compound  case  theory  remark  segregation energy at the most favorable site relative to the corresponding bulk RuAl site, negative if segregating [eV]
Σ3 (111)[1-10] symmetric tilt grain boundary of CsCl-structured RuAl with substitutional Ti on Al sites  GB solute coverage = 1.62 atoms nm⁻²  RPBE  not checked against measurements; the solute's site lies off the boundary plane  0.24